Calculated properties

| Crystal | System | Theory | Minimum Ru-Si distance [Å] | Bader charge of the Ru solute [e] | GB expansion along the plane normal, referenced to the clean GB [Å] |
|---|---|---|---|---|---|
| Ru substituting for Ti at the (131) twin boundary in C54 TiSi2 | 2.74 solute atoms per nm², with a the shortest axis and c the longest | r2SCAN meta-GGA | 2.42 | -0.87 | 0.06 |